DFT results

With DFT-PBEsol, we obtain for Mg8ScPt6 (R-3, rhombohedral) a bulk modulus of 95 GPa.
With r2SCAN+SOC, we obtain for the HfCrRuAl(110) surface (F-43m, cubic) (11.0 Å film) a largest spin moment on one atom of 3.540 μB and a largest orbital moment on one atom, in size of 0.040 μB.
Calculations on Y6RhZn (C2/m, monoclinic) with HISS yield a density of states within about 0.4 eV of the Fermi level of 0.825 states/eV per atom.
With DFT-PBEsol, we obtain for a (100) film of K2NaNbSe4 (about 12 Å thick (on the ordered crystal's own axes), with Te for the outermost Se) an ionization energy of 5.6 eV.